[TASK] interstitial H near the interface of SiO2 on Si0.75Ge0.25(110) strained to Si, 9.4 Å into the Si0.75Ge0.25 from interface 2, bonded to 1 Ge + 1 Si at charge +1, bonded to 1 Si at charge -1 (remark: one site in one model; includes a wider rearrangement of the stack; its depth differs with its charge; the same calculation in HSE06 missed its lab check): thermodynamic charge transition level ε(+1/-1) referenced to the Si₀.₇₅Ge₀.₂₅ valence band maximum = 0.38 eV